Computed values

1. InSc2N (Cmcm, No. 63), (0 0 1) surface, 6.7 Å slab: HSE06 density of states within about 0.2 eV of the Fermi level 0.384 states/eV per atom
2. L12 Pd3Fe (Pm-3m, No. 221): OFR2 density of states within about 0.4 eV of the Fermi level 0.929 states/eV per atom, spin polarisation near the Fermi level -45.60 %, largest spin moment on one atom 3.305 μB [experimental value: ordered moment = 2.73 μB (Cu3Au type, for Fe, 300 K, neutron diffraction and magnetization)]
3. SmKF4 (Pnma, No. 62), (0 0 1) surface, 15.3 Å slab: HSEsol largest spin moment on one atom 4.892 μB
4. Mg4Zn3CdTe8 (C2): SCAN+rVV10 mean electron effective mass 0.15 electron masses
5. RhZrHf2 (P4/mmm, No. 123): r2SCAN lattice constant a 3.278 Å, lattice constant c 7.356 Å
6. Fe4MnB2P (Fmmm, No. 69), Ni(Mn), 1 out of 4: r2SCAN density of states within about 0.4 eV of the Fermi level 0.549 states/eV per atom, spin polarisation near the Fermi level -27.78 %, net spin moment of the cell 41.1 μB, largest spin moment on one atom 2.760 μB
7. Pb2FeLiO6 (R3, No. 146), neutral Li(Pb) (site 1 of 2), 40-atom supercell: AM05 (remark: doubtful: the result may owe much to the strain of another method's geometry) density of states within about 0.4 eV of the Fermi level 0.290 states/eV per atom, spin polarisation near the Fermi level -79.59 %, net spin moment of the cell 7.284 μB, largest spin moment on one atom 1.737 μB
8. TaSe4 (P4/mcc, No. 124), (1 1 0) surface, 12.5 Å slab: HSE06 theoretical band gap 0.00 eV
9. Zr5HfN6 (P-62m, No. 189): PBEsol formation energy -1.62 eV per atom
10. Ru2Ge3 (P-4c2, No. 116), Fe(Ge) (5-fold site), 1 out of 24: vdW-DF-cx (remark: doubtful: it includes the strain energy of another functional's geometry) substitution energy 2.60 eV
11. Ge2C (P21, No. 4), neutral Vac(Ge) (next to 4 Ge), 24-atom supercell: PBEsol density of states within about 0.4 eV of the Fermi level 0.202 states/eV per atom
12. GaAl2Sb3 (P2), neutral Ga-on-Sb antisite (next to 3 Al and 1 Ga), 24-atom cell, from the pure elements: HSE06 (remark: doubtful: it includes the strain energy of another functional's geometry) formation energy 2.27 eV
13. AlCu4Sr2Ge3 (C222, No. 21), Ni(Cu) (site 3 of 3), 1 out of 12: r2SCAN density of states within about 0.4 eV of the Fermi level 0.406 states/eV per atom
14. Al4AgNi3 (P4/mmm, No. 123), (1 1 0) surface, 10.2 Å slab: r2SCAN mean distance to the nearest neighbour 2.474 Å, distance between the film's outermost nuclei 8.268 Å, shortest distance between two atoms 2.365 Å
15. YLaAsSb (R3m, No. 160), (11-20) surface, 8.6 Å slab: r2SCAN ionization potential 3.79 eV
16. MnNa2GeO4 (Pc, No. 7): HSE06 theoretical widest gap near the Fermi level 2.943 eV, theoretical gap between filled and empty levels 2.943 eV, largest spin moment on one atom 4.239 μB
17. RbH4VO2F4 (C2/c), neutral F vacancy (site 1 of 2), 24-atom cell, from the pure elements: MS-PBEl (remark: doubtful: it includes the strain energy of another functional's geometry) formation energy 4.96 eV
18. HgMgS2 (Cm, No. 8), (0 1 0) surface, 10.3 Å slab: SCAN (remark: doubtful: it includes the strain energy of another functional's geometry) surface energy 0.45 J/m²
19. Pd2In3 (P-3m1), Ga substituting for In (11-fold site), 1 in 27: HSE06 density of states within about 0.4 eV of the Fermi level 0.225 states/eV per atom
20. TaRh2 (Cmcm), (001) surface, 9.7 Å film: LDA (remark: doubtful: it includes the strain energy of another functional's geometry) surface energy 3.10 J/m²
21. Cu4RuY5, thin (110)-oriented layer, ca. 7 Å thick, outermost copper exchanged for silver: PBEsol density of states within about 0.2 eV of the Fermi level 0.891 states/eV per atom
22. Ir2CoZn, (110) film, about 8 Å thick: mBEEF density of states within about 0.2 eV of the Fermi level 0.791 states/eV per atom, spin polarisation near the Fermi level -21.89 %, largest spin moment on one atom 1.885 μB
23. CoSrN2 (Cmce, No. 64): HSE06 theoretical band gap 0.00 eV
24. Ni3Pt2La (P6/mmm, No. 191): HSE06 (remark: doubtful) volume 16.7 Å³ per atom